Simulation summary

We ran HSE06 on a near-interfacial V_Si center in a Si2N2O-on-Si(001) stack (9.0 Å into Si from interface 2, 4-fold Si-coordinated site) (remark: one site in one model; the defect moves or rebonds away from this site; a broken-symmetry spin state; this method missed its lab check) and found that its effective correlation energy U_eff at charge state -1 is 0.30 eV. We ran optB88-vdW//rev-vdW-DF2 on CH4 on CH3-covered, Si-terminated Mo3Si(110) (CH3 coverage 7.4 nm⁻²) (cell cross-section 1.35 nm^2) (remark: the same calculation in rev-vdW-DF2 missed its lab check on clean surfaces; the layer has a lower arrangement that the search missed) and found that its chemisorption or physisorption energy (negative if bound) is -0.16 eV and its ΔE_ads relative to the clean surface (positive = weaker adsorption) is 0.02 eV. We ran r2SCAN on a nearest-neighbor O_i–Sb_Si pair in zinc-blende SiGe (No. 216) (an ordered alloy, charge -1, Cs symmetry, local vibrational mode: the 5th highest of 8, mostly of atoms other than the defect's O) and found that its harmonic wavenumber is 428 1/cm. When an S atom (bonded to O and 2 Cl) of intact adsorbed SOCl2 on Ru(0001), with a quarter layer of O in hcp hollows (2×2) (coverage 0.99 per nm²) is calculated with PBEsol ΔSCF on r2SCAN+rVV10 geometries (remark: not checked against measurements; at best metastable, as a reacted form is lower), the vacuum-referenced S 2p3/2 BE shift (WF of the adsorbate-free surface added) from S coordinated to O and 2 Cl in SOCl2 vapor is -3.28 eV.